Calculated properties

monoclinic ZrO2 (space group P21/c), Ga on Zr's site next to Ga on Zr's site, charge -1, spin 1/2, about C1 symmetry, nucleus: Zr with 7 O at 2.03 to 2.29 Å, 2.2 Å from the atom with the most spin by r²SCAN on HSE06 geometries (remark: this charge is never the stable one) => quadrupolar coupling constant of ⁹¹Zr 30.1 MHz, N↑ − N↓ in the atom's Voronoi cell -0.009 electrons